Experiment gives Ta (bcc, Im-3m) a mean surface energy of 2.8 J/m². r2SCAN meta-GGA predicts that Ta(2 1 1) surface in Im-3m has a surface energy σ of 2.94 J/m2.

r²SCAN+rVV10 predicts that cubic ZrO(1 1 1) surface has a surface energy σ of 0.55 J/m2.

r2SCAN meta-GGA predicts that the (11-23) surface of TlMo6Se8 in R-3 has a surface energy σ of 0.36 J/m2.

r2SCAN meta-GGA gives AuMg2(0 0 1) surface in Pnma a surface energy σ of 1.00 J/m2.

r²SCAN+rVV10 predicts that InTeI(1 1 1) surface in P2_1/c has a surface energy σ of 0.23 J/m2.

r²SCAN+rVV10 predicts that CsCl-type PdCa(1 1 1) surface in Pm-3m has a surface energy σ of 1.06 J/m2.

r²SCAN+rVV10 gives AlSbO4(1 1 1) surface in Pnc2 (remark: may be polar) a surface energy σ of 2.00 J/m2.

DFT (PBE) gives inverse perovskite PbBa3O(2 1 1) surface a surface energy σ of 0.46 J/m2.

DFT (PBE) predicts that the (111) surface of CaScAg2 in Fm-3m has a surface energy σ of 0.81 J/m2.

DFT (PBE) gives CdPt3(1 1 1) surface in Pm-3m a surface energy σ of 1.17 J/m2.

r2SCAN meta-GGA gives TiZnLa2O6(01-15) surface in R-3 a surface energy σ of 1.20 J/m2.

r²SCAN+rVV10 predicts that BaLi2I4(1 1 2) surface in P4/nbm has a surface energy σ of 0.25 J/m2.

r2SCAN meta-GGA predicts that RhPmAs(1 1 2) surface in I4_1md has a surface energy σ of 1.10 J/m2.

r2SCAN meta-GGA gives the (10-1) surface of HfZr2 in Cm a surface energy σ of 2.06 J/m2.

r2SCAN meta-GGA gives Cu3Lu2LaSi3(0001) surface in P-6m2 a surface energy σ of 1.50 J/m2.

r²SCAN+rVV10 gives Zr2LiTe3(0001) surface in P6_3/mmc (another cut) a surface energy σ of 0.77 J/m2.

r²SCAN+rVV10 gives half-Heusler BiPdLu(1 1 0) surface a surface energy σ of 1.33 J/m2.

r2SCAN meta-GGA predicts that Au2Th3BaGe4(10-17) surface in R-3m has a surface energy σ of 1.04 J/m2.

r2SCAN meta-GGA gives the (30-31) surface of La3Mg3Ni2Zn in P-62m (no spin) a surface energy σ of 0.98 J/m2.

r2SCAN meta-GGA predicts that IrTiGe(2 1 0) surface in Pnma has a surface energy σ of 1.74 J/m2.

r²SCAN+rVV10 predicts that NaOH(0 1 0) surface in Cmc2_1 has a surface energy σ of 0.23 J/m2.

r2SCAN meta-GGA predicts that Th4C3O(1 0 0) surface in Pm-3m has a surface energy σ of 0.94 J/m2.

r²SCAN+rVV10 gives IrLaGe3(1 0 0) surface in I4mm a surface energy σ of 1.27 J/m2.

r2SCAN meta-GGA predicts that Hf4CS(0001) surface in P-6m2 (another cut) has a surface energy σ of 1.86 J/m2.

r2SCAN meta-GGA gives In3La(1 1 1) surface in Pm-3m a surface energy σ of 0.73 J/m2.

Experiment gives V (bcc, Im-3m) a mean surface energy of 2.5 J/m². r2SCAN meta-GGA predicts that bcc V(3 1 0) surface has a surface energy σ of 2.69 J/m2.

DFT (PBE) gives the (010) surface of CaLa2Ir3Sn3 in Amm2 a surface energy σ of 0.99 J/m2.

DFT (PBE) predicts that RhLaSi(0 0 1) surface in P4/nmm has a surface energy σ of 0.41 J/m2.

r2SCAN meta-GGA gives Ni4YCsAs4(0 0 1) surface in P4/mmm (no spin) a surface energy σ of 0.41 J/m2.

Experimentally, Ga (Cmce) has a mean surface energy of 0.767 J/m² (283 to 293 K). r2SCAN meta-GGA predicts that gamma-Ga(1 0 0) surface has a surface energy σ of 0.60 J/m2.

DFT (PBE) predicts that the (001) surface of CsLiPt3Ga4 in P4/mmm (another cut) has a surface energy σ of 0.37 J/m2.

r2SCAN meta-GGA gives the (10-12) surface of LaNiGe in P-6m2 (no spin) a surface energy σ of 1.23 J/m2.